{"compound": "N adsorbed on Si/Ti-terminated TiSi(210)", "system": "axes b < c < a, the most weakly bound atom of an adsorbed layer of 10.3 N atoms/nm² (10 per cell), with the others left on the surface, most stable site", "method": "rev-vdW-DF2", "remark": "the layer reconstructs the surface, and other reconstructions may be lower; metastable, as a structure with one of the layer's atoms under the surface lies lower", "ν_min(N) (lowest of 3 modes, fixed host) [cm⁻¹]": 405, "middle of the three vibrational frequencies of N (host atoms fixed) [cm⁻¹]": 431, "highest of three vibrational eigenfrequencies with only the N atom free to move [cm⁻¹]": 666}
{"compound": "the transition state for diffusion of N into the stepped Mo(321) surface", "system": "the most weakly bound atom of an adsorbed layer of 10.8 N atoms/nm² (6 per cell), with the others left on the surface, between its most stable site on the surface and that up to 2.15 Å deep", "method": "rev-vdW-DF2", "remark": "a whole plane shifted sideways, so it may depend on the slab's size", "lower frequency of the two N modes orthogonal to the reaction coordinate in a rigid host [cm⁻¹]": 429, "higher of the two N vibrational frequencies perpendicular to the path (host atoms fixed) [cm⁻¹]": 700}
{"compound": "single N atom inserted into amorphous Ta₇₅Si₂₅", "system": "in one cell, at the highest saddle of the easiest endless path, with nearby atoms Ta 1.96, Ta 1.97, Ta 2.05, Ta 2.08 Å away", "method": "DFT (r2SCAN)", "remark": "a learned potential made the glass; no mode is imaginary here, as the unstable one also moves the host", "nitrogen vibrational wavenumber in the fixed host (lowest of three modes) [cm⁻¹]": 273, "N vibrational frequency (host atoms fixed, middle of three modes) [cm⁻¹]": 465, "vibration frequency of the stiffest of the three nitrogen modes in a static host [cm⁻¹]": 749}
{"compound": "first-order saddle point for N diffusion into the stepped Ru(10-15) surface", "system": "θ_N = 9.9 nm⁻² (10 atoms/cell), least-bound adatom between its lowest on-surface minimum and its lowest subsurface minimum at depth ≤ 2.15 Å, rest of the adlayer still adsorbed", "method": "rev-vdW-DF2", "remark": "rough, as the saddle is mainly a motion of other atoms; the saddle leads to a state with another adatom moved", "lower frequency of the two N modes orthogonal to the reaction coordinate in a rigid host [cm⁻¹]": 532, "higher of the two N vibrational frequencies perpendicular to the path (host atoms fixed) [cm⁻¹]": 662}
{"compound": "subsurface N interstitial at the Rh(211) stepped surface", "system": "energetically most favourable site up to 2.15 Å into the slab, at 1.4 N atoms per square nanometre", "method": "rev-vdW-DF2", "ν_min(N) (lowest of 3 modes, fixed host) [cm⁻¹]": 433, "middle of the three vibrational frequencies of N (host atoms fixed) [cm⁻¹]": 477, "highest of three vibrational eigenfrequencies with only the N atom free to move [cm⁻¹]": 767}
{"compound": "single N atom inserted into amorphous W₆₄B₂₀N₁₆", "system": "one amorphous cell, energetically most favourable site, W 2.04 Å, W 2.08 Å, W 2.08 Å, W 2.26 Å, W 2.32 Å nearby", "method": "DFT (r2SCAN)", "remark": "a most stable site has a host atom moved to another place, and a lower one may have been missed; a learned potential made the glass", "nitrogen vibrational wavenumber in the fixed host (lowest of three modes) [cm⁻¹]": 361, "N vibrational frequency (host atoms fixed, middle of three modes) [cm⁻¹]": 544, "vibration frequency of the stiffest of the three nitrogen modes in a static host [cm⁻¹]": 647}